DFT results

trigonal SnSiP [P3̄m1] / optB86b-vdW / energy of formation: -0.1 eV per atom